Computed values

Hf3CaS6 (No. 12), wavelength: 633, thickness: 10; PBEsol, for the best-conducting or the mean polarisation; lowest plasmon energy for the most conductive or the average polarisation 1.56 eV
Co3GeSi5 (Cmce); r2SCAN, for the best-conducting or the mean polarisation (remark: above a zero of ε1 at 1.86 eV that is too damped to count); lowest plasmon energy for the most conductive or the average polarisation 21.86 eV
Y8ZnHf7N16 (R-3m); r2SCAN, for the best-conducting or the mean polarisation; lowest plasmon energy for the most conductive or the average polarisation 2.20 eV
CoFe3Pa2 (No. 166); r2SCAN, for the best-conducting or the mean polarisation (remark: above a zero of ε1 at 0.31 eV that is too damped to count); lowest plasmon energy for the most conductive or the average polarisation 15.66 eV
Tm3S4 (Pmmm); r2SCAN+rVV10, for the best-conducting or the mean polarisation; lowest plasmon energy for the most conductive or the average polarisation 1.68 eV
HfLu3Te4 (No. 221); r2SCAN+rVV10, for the best-conducting or the mean polarisation (remark: above a zero of ε1 at 2.61 eV that is too damped to count); lowest plasmon energy for the most conductive or the average polarisation 17.22 eV
PdNiSr2H6 (No. 225); r2SCAN, for the best-conducting or the mean polarisation (remark: above a zero of ε1 at 2.06 eV that is too damped to count); lowest plasmon energy for the most conductive or the average polarisation 12.63 eV
Al2Cd4Ba (No. 139); r2SCAN, for the best-conducting or the mean polarisation; lowest plasmon energy for the most conductive or the average polarisation 8.93 eV
Sn2GaGe2 (No. 82), wavelength: 633, thickness: 10; r2SCAN+rVV10, for the best-conducting or the mean polarisation (remark: above a zero of ε1 at 1.28 eV that is too damped to count); lowest plasmon energy for the most conductive or the average polarisation 14.31 eV
Ru3TiO8 (No. 71); r2SCAN, for the best-conducting or the mean polarisation (remark: above a zero of ε1 at 1.29 eV that is too damped to count); lowest plasmon energy for the most conductive or the average polarisation 10.54 eV
Al7Au2N7 (No. 156); r2SCAN, for the best-conducting or the mean polarisation (remark: above a zero of ε1 at 0.56 eV that is too damped to count); lowest plasmon energy for the most conductive or the average polarisation 1.34 eV
AlTi3N (No. 221); r2SCAN, for the best-conducting or the mean polarisation (remark: above a zero of ε1 at 0.96 eV that is too damped to count); lowest plasmon energy for the most conductive or the average polarisation 14.38 eV
Ac4GeS3 (No. 139); r2SCAN, for the best-conducting or the mean polarisation (remark: above a zero of ε1 at 1.54 eV that is too damped to count); lowest plasmon energy for the most conductive or the average polarisation 12.15 eV
Cu2Y16P8S7 (No. 164); r2SCAN, for the best-conducting or the mean polarisation; lowest plasmon energy for the most conductive or the average polarisation 1.90 eV
BSb3N (No. 150), wavelength: 633, thickness: 10; r2SCAN, for the best-conducting or the mean polarisation (remark: above a zero of ε1 at 5.14 eV that is too damped to count); lowest plasmon energy for the most conductive or the average polarisation 12.06 eV
Sc17CO6N10 (No. 12); r2SCAN, for the best-conducting or the mean polarisation; lowest plasmon energy for the most conductive or the average polarisation 1.90 eV
Mg2Ga (Pnma); r2SCAN, for the best-conducting or the mean polarisation; lowest plasmon energy for the most conductive or the average polarisation 12.74 eV
IrLa2Te (No. 166); r2SCAN, for the best-conducting or the mean polarisation (remark: above a zero of ε1 at 0.88 eV that is too damped to count); lowest plasmon energy for the most conductive or the average polarisation 12.20 eV
Ni3GeSi5 (No. 156); r2SCAN, for the best-conducting or the mean polarisation (remark: above a zero of ε1 at 1.50 eV that is too damped to count); lowest plasmon energy for the most conductive or the average polarisation 19.79 eV
CaNi8F24 (Pm-3), wavelength: 555, thickness: 200; r2SCAN, for the best-conducting or the mean polarisation; lowest plasmon energy for the most conductive or the average polarisation 2.06 eV
YSc6Se8 (Fm-3m), wavelength: 633, thickness: 10; PBEsol, for the best-conducting or the mean polarisation (remark: above a zero of ε1 at 1.74 eV that is too damped to count); lowest plasmon energy for the most conductive or the average polarisation 17.79 eV
K2AgAu (Pmma); r2SCAN+rVV10, for the best-conducting or the mean polarisation (remark: above a zero of ε1 at 0.35 eV that is too damped to count); lowest plasmon energy for the most conductive or the average polarisation 6.28 eV
Bi4Y2Nd4Sr2O6Te (No. 139); r2SCAN, for the best-conducting or the mean polarisation; lowest plasmon energy for the most conductive or the average polarisation 2.08 eV
CuSrPH (No. 129); r2SCAN+rVV10, for the best-conducting or the mean polarisation; lowest plasmon energy for the most conductive or the average polarisation 1.64 eV